First-principles data

- low-density amorphous InGaZnO4 (5.24 g/cm³), O atom (bonded to 1 In, 2 Ga and 1 Zn at 1.93 to 2.27 Å), melt-quench model no. 3, without defects: r²SCAN with semicore states (remark: such values missed their lab check; a learned potential made the glass) ¹⁷O C_Q 1.04 MHz
- AsH3 on α-cristobalite SiO2 (101) with 4.9 CH3 groups bonded to Si per square nanometre, adsorbed as the whole molecule, 0.61 per square nanometre: r²SCAN+rVV10 (remark: not checked against measurements) E_ads (negative for stable adsorption) -0.18 eV